First-principles data

Calculations on a neutral H interstitial defect in Ca<sub>3</sub>AuIn<sub>3</sub>Ge<sub>2</sub> (space group P31m, #157) (vs. pure elements, 27 atoms/cell) with rev-vdW-DF2 (remark: doubtful: it includes the strain energy of another functional's geometry) yield a formation energy of 0.47 eV.
Calculations on a neutral Si-on-Zn antisite defect (4-fold site) in MgZn<sub>3</sub>Si<sub>2</sub>O<sub>8</sub> (space group Imm2, #44) (vs. pure elements, 28 atoms/cell) with DFT-r2SCAN yield a formation energy of 2.96 eV.